We ran r2SCAN on V3Cr2Ga2 in C2/m and found that its density of electronic states at εF is 0.64 per eV per atom.
When TiRuB in Pbam is calculated with r2SCAN, the density of electronic states at εF is 0.28 per eV per atom.
We ran r2SCAN on Ti6Co5Pt in Immm, No. 71 and found that its density of electronic states at εF is 0.68 per eV per atom.
When GdYB8 in Cmmm, No. 65 is calculated with r2SCAN, the density of electronic states at εF is 0.099 per eV per atom.